Computed values

compound; symmetry; system; method; substitutional energy [eV]
TiCu2Al; Fm-3m; Cr substituting for Ti, 1 in 8; HSE06; 0.91